DFT results

crystal; symmetry; case; theory; average κ_L at 300 K (MLIP, BTE) [W/m-K]; lattice thermal conductivity along the most conductive direction at 300 K from the Boltzmann transport equation with a machine-learned potential [W/m-K]; LTC in the most thermally resistive direction at 300 K from the phonon Boltzmann equation with MLIP force constants [W/m-K]; κ_L anisotropy (max/min) at 300 K from the phonon BTE with an ML potential; isotropic average of κ_l at 300 K in the absence of isotopic disorder (MLFF-based Boltzmann transport calculation) [W/m-K]; average phonon linewidth-to-frequency ratio at 300 K from the Boltzmann transport equation with a machine-learned interatomic potential [%]
α-ZnCl2; -; temperature: 300; Boltzmann equation in PET-MAD, on a structure that the potential relaxed and DFT didn't; 0.86; 1.08; 0.75; 1.45; 0.86; 3.7
ZnBr2; I-42d, tetragonal; temperature: 300; Boltzmann equation in PET-MAD, on a structure that the potential relaxed and DFT didn't; 0.95; 1.19; 0.83; 1.43; 0.96; 2.7
Cs4AgGaTe4; I222, orthorhombic; temperature: 300; Boltzmann equation in PET-MAD, on a structure that the potential relaxed and DFT didn't; 0.42; 0.60; 0.27; 2.25; 0.42; 5.9
Cu2AlBSe4; I-4; temperature: 300; Boltzmann equation in PET-MAD, on a structure that the potential relaxed and DFT didn't; 5.02; 5.41; 4.82; 1.12; 5.12; 1.9
Sr2Pb; Pnma, orthorhombic; temperature: 300; Boltzmann equation in PET-MAD, on a structure that the potential relaxed and DFT didn't; 0.94; 1.03; 0.86; 1.20; 0.94; 2.1
Y2ZnO2Se2; P42/nmc, tetragonal; temperature: 300; Boltzmann equation in PET-MAD, on a structure that the potential relaxed and DFT didn't; 6.40; 8.54; 2.11; 4.05; 6.53; 1.4
RbPN2; Cmce, orthorhombic; temperature: 300; Boltzmann equation in PET-MAD, on a structure that the potential relaxed and DFT didn't; 6.59; 10.55; 1.73; 6.08; 6.62; 1.5
3R-CuRhO2; -; temperature: 300, grain: 20; Boltzmann equation in PET-MAD, on a structure that the potential relaxed and DFT didn't; 50.04; 51.76; 49.19; 1.05; 51.13; 2.1